First-principles data

We ran LAK on r2SCAN geometries on an O atom (bonded to 3 In and 1 Zn; 3.45 Å from the defect) at interstitial H (charge +1; as a hydroxyl; nearest metals In at 2.6 Å, In at 2.6 Å, In at 2.7 Å, In at 3.1 Å and In at 3.3 Å) in amorphous In-Ga-Zn oxide (In:Ga:Zn = 3:1:2) (remark: such values missed their lab check; a learned potential made the glass) and found that its ¹⁷O QCC (C_Q) is 0.67 MHz.
We ran r2SCAN + Boltzmann transport with a constant relaxation time on Y2BiO2 (I4/mmm) (r2SCAN structure) (remark: this method missed its lab check on Hall coefficients for a constant mean free path; may not be converged; so anisotropic that a polycrystal's value can lie far from the mean; numerically unsure, as it hardly conducts in one direction) and found that its ordinary Hall coefficient for B ∥ a and ωcτ ≪ 1 at 295 K (RH < 0 for electrons) is -0.355 ×10⁻¹⁰ m³/C, its RH (ordinary, B → 0, B ∥ c, T = 295 K, negative if electron-like) is 0.486 ×10⁻¹⁰ m³/C and its orientationally averaged weak-field ordinary Hall coefficient at 295 K is -0.075 ×10⁻¹⁰ m³/C.